Calculated properties

## Si3GeC6 in Cm, -1.5% biaxial strain in the (100) plane
PBEsol results
remark: without LO-TO splitting
highest Γ-point phonon frequency: 966 cm⁻¹

## Li2In in I4/mmm
rSCAN results
formation enthalpy: -0.33 eV atom⁻¹